Simulation summary

α-Al2O3 [R-3c], C on O's site, charge -1, spin 1/2, about C2 symmetry, nucleus: Al with 5 O at 1.87 to 2.10 Å and 1 C at 1.96 Å, 1.96 Å from the atom with the most spin, mean of 2 alike / DD-PBE0 on HSE06 geometries (remark: the isotropic part lacks core polarization) / ²⁷Al isotropic hyperfine coupling constant 58.5 MHz / b(²⁷Al) = (A∥ − A_iso)/2 6.54 MHz